{"formula": "tetragonal MoGeBi", "sg": "I4/mmm", "xc": "r²SCAN+rVV10", "formation energy from the elements [eV/atom]": 0.05}
{"formula": "rhombohedral Na7TaO6", "sg": "R3", "xc": "DFT (r2SCAN)", "formation energy from the elements [eV/atom]": -1.95}
{"formula": "rhombohedral Co4RhPt3", "sg": "R-3m", "xc": "DFT (r2SCAN)", "formation energy from the elements [eV/atom]": -0.04}
{"formula": "monoclinic SrCu2Sn2Bi4", "sg": "P21/m", "xc": "DFT (r2SCAN)", "formation energy from the elements [eV/atom]": -0.12}
{"formula": "tetragonal SiB2O5", "sg": "P4122", "case": "spin-unpolarized", "xc": "r²SCAN+rVV10", "formation energy from the elements [eV/atom]": -2.70}
{"formula": "triclinic Ag4PtSe3", "sg": "P-1", "xc": "r²SCAN+rVV10", "formation energy from the elements [eV/atom]": -0.15}
{"formula": "cubic Na2VCoH6", "sg": "Fm-3m", "xc": "r²SCAN+rVV10", "formation energy from the elements [eV/atom]": -0.19}
{"formula": "monoclinic LaCu2Au4", "sg": "P21/c", "xc": "DFT (r2SCAN)", "formation energy from the elements [eV/atom]": -0.44}
{"formula": "Pt2Ga2Te5", "sg": "P-3m1", "xc": "r²SCAN+rVV10", "formation energy from the elements [eV/atom]": -0.30}
{"formula": "monoclinic Co3Sn3As4", "sg": "C2", "xc": "r²SCAN+rVV10", "formation energy from the elements [eV/atom]": -0.10}
{"formula": "In5Si2", "sg": "Cmcm", "xc": "DFT (PBEsol)", "formation energy from the elements [eV/atom]": 0.03}
{"formula": "orthorhombic BiCuTiO4", "sg": "Pmc21", "xc": "r²SCAN+rVV10", "formation energy from the elements [eV/atom]": -2.00}
{"formula": "monoclinic Mg2Al2O5", "sg": "C2/m", "xc": "DFT (r2SCAN)", "formation energy from the elements [eV/atom]": -3.13}
{"formula": "monoclinic AuAl3S5", "sg": "P21/m", "case": "spin-unpolarized", "xc": "r²SCAN+rVV10", "formation energy from the elements [eV/atom]": -1.05}
{"formula": "orthorhombic NbMoMn3P5", "sg": "Pmc21", "xc": "r²SCAN+rVV10", "formation energy from the elements [eV/atom]": -0.68}
{"formula": "tetragonal Rh3V2O10", "sg": "P42/mnm", "xc": "r²SCAN+rVV10", "formation energy from the elements [eV/atom]": -1.71}